Computed values

Tl$_2$CdSnCl$_6$ [R$\bar{3}$] was studied in r2SCAN+rVV10, where its ab-plane effective electron mass equals 0.44 m₀ and its effective electron mass in the c direction equals 0.51 m₀.
HfTiCAs [P6$_3$mc] was studied in r2SCAN (remark: metallic, and in good metals electrons carry most of the heat), where its κ$_e$ (Wiedemann–Franz, 300 K) equals 16 W m⁻¹ K⁻¹, its Pugh ratio (K/G) equals 1.69, its P-wave velocity V$_P$ equals 5.96 km/s, its transverse wave speed c$_T$ equals 3.42 km/s, its mean sound speed equals 3.80 km/s, its Debye temperature equals 463 K and its κ$_L$,min equals 1.2 W m⁻¹ K⁻¹.